Sr4Ti3Nb2O15 [R-3m]
functional: hybrid DFT (HSE06)
calculated minimum vertical gap between the valence and conduction bands: 3.23 eV
mass density: 5.09 g/cm^3
E_compound − E_competing phases: 29 meV/atom

Mg4ZnO5 [C2/m, #12]
functional: derived from DFT (r²SCAN)
energy gap Eg of the r²SCAN calculation used as input to G₀W₀: 4.35 eV

SrLa2Sc2O7 [I4/mmm]
functional: hybrid DFT (HSE06)
atomic volume: 14 Å³/atom

Rb4HgS3 [Cc]
functional: a fit to the RPA's screening (on r²SCAN's bands)
inverse screening length μ: 1.13 Å⁻¹

InNb3O9 [P2_1, #4]
functional: GW (G0W0 from HSE06)
calculated band gap: 4.8 eV

LiCaP(201) slab [Pnma, #62]
functional: DFT (r2SCAN)
surface energy γ: 1.0 J/m²

CdGaSbTe [R3m]
functional: hybrid DFT (HSE06)
atomic volume: 32 Å³/atom

Mg3O(OH)4 [P-3m1, #164]
functional: rev-vdW-DF2
magnetization M: 0.0 μB per atom

Zr3Ta2C5 [R-3m, #166]
functional: DFT (r2SCAN)
shear strain at maximum shear stress: 18 %
ideal strength τ_max for (001)[100] shear: 30.3 GPa

SrFeSbO5 [C2/c]
functional: r²SCAN+U
mass density: 5.22 g/cm^3
E_compound − E_competing phases: 18 meV/atom

Ti2Co3Sn2 [R3m, #160]
functional: DFT (r2SCAN)
remark: the magnetic order is undecided
magnetization M: 0.0 μB per atom

antifluorite Na2Se [Fm-3m]
functional: derived from diffusion Monte Carlo on cohesion (with LDA's fixed nodes) and from the RPA on formation and cohesion (on r²SCAN's orbitals)
RPA underestimation of the cohesive energy: 0.10 eV/atom

Fe5Al6 [Immm, #71]
functional: DFT (r2SCAN)
E(lowest collinear) − E(spin spiral): 0.0 meV per magnetic atom
angle away from parallel or antiparallel alignment for the spiral's nearest rotating spins: 0.00 degrees
magnitude of the spin-spiral wave vector q: 0 ° per nm

Ag2Cu2O3 [I4_1/amd, #141]
functional: DFT (r2SCAN)
formation energy from the elements: -0.5 eV/atom

LiGe3SbTe5 [R3m, #160]
functional: a photovoltaic cell's simulation (drift-diffusion, with HSE06's gap and AMSET on r²SCAN's bands)
ηPV (450 nm laser illumination): 2.01 %
FF under 450 nm laser irradiation: 44 %
Isc per watt of incident laser power at 450 nm: 363 mA/W
Voc (450 nm laser): 0.13 V

Sc3MgCd4 [I4/mmm, #139]
functional: DFT (r2SCAN)
mass density: 5.92 g/cm^3
E_compound − E_competing phases: -1 meV/atom
atomization energy per atom: 2.56 eV/atom
electronic density of states at the Fermi level N(EF): 0.43 per eV per atom

CaBe2As2 [P-3m1]
functional: DFT (r2SCAN)
mass density: 3.92 g/cm^3
E_compound − E_competing phases: -105 meV/atom
atomization energy per atom: 3.84 eV/atom

LiLa4CuO8 [Cmmm, #65]
functional: G0W0 from HSE06
minimum direct energy gap Eg from HSE06-based G₀W₀: 3.55 eV
G0W0 offset of the lowest direct gap above the band gap (HSE06 starting point): 0.13 eV

Ho4AlS2(130) slab [Cmcm, #63]
functional: r²SCAN+rVV10
electron work function: 3.3 eV

Gd2Ru2O7 [Fd-3m, #227]
functional: r²SCAN+DMFT at 600 K, paramagnetic
DMFT band gap in the paramagnetic phase: 0.0 eV

BaCuTe2O7 [Ama2, #40]
functional: DFT (r2SCAN)
formation energy from the elements: -1.5 eV/atom

MnSiF6 [R-3, #148], start: HSE06
functional: G0W0 from HSE06
G0W0 quasiparticle band gap with an HSE06 starting point: 9.97 eV
G0W0/HSE06 lowest spin-allowed direct bandgap: 9.99 eV
CBM spin splitting ΔE_CBM (G₀W₀/HSE06): 0.00 eV
exchange splitting of the valence band maximum from G0W0 on top of HSE06: 0.00 eV

Gd3TaO7 [Cmcm, #63]
functional: DFT (r2SCAN)
remark: the magnetic order is undecided
max. atomic moment: 6.88 μ_B
saturation magnetisation μ_0M_s: 0.55 T
magnetic energy difference ΔE = E_other − EFM (lowest-energy other order): -3 meV per magnetic atom

Cu3SiO4 [I-42m]
functional: spin-polarised G0W0 from HSE06 (with r²SCAN+U's spin-orbit coupling added)
exchange splitting of the conduction band minimum from G0W0 on top of HSE06 including spin-orbit coupling: 0.00 eV
Eg (HSE06+G0W0+SOC): 1.40 eV
energy of the lowest unoccupied d state above the CBM (G0W0 on HSE06, with SOC): 0.00 eV

Ba3Ga4O9 [P-1]
functional: hybrid DFT (HSE06)
calculated minimum vertical gap between the valence and conduction bands: 4.74 eV

MnRh3 [Pm-3m, #221]
functional: the RPA on a reaction (on r²SCAN's orbitals)
ΔE_rxn for Mn(s) release (RPA): 0.47 eV per Mn atom

NiTeO4 [P2_1/c, #14]
functional: r²SCAN+U
calculated minimum vertical gap between the valence and conduction bands: 1.77 eV

MnFe2Ge3 [Cmmm, #65]
functional: DFT (r2SCAN)
mass density: 7.23 g/cm^3
E_compound − E_competing phases: 54 meV/atom
atomization energy per atom: 4.07 eV/atom
electronic density of states at the Fermi level N(EF): 0.43 per eV per atom

Cs2CoF5 [Cmmm, #65]
functional: hybrid DFT (HSE06)
formation energy from the elements: -2.7 eV/atom

LaAuO2 [P6_3/mmc, #194]
functional: hybrid DFT (HSE06)
calculated band gap: 3.7 eV

CsCeS2 [R-3m, #166]
functional: r²SCAN+rVV10
remark: the magnetic order is undecided
magnetization M: 0.2 μB per atom

Fe9Ga7O24 [P1, #1]
functional: DFT (r2SCAN)
modulus of rigidity: 75 GPa
Young's modulus E: 198 GPa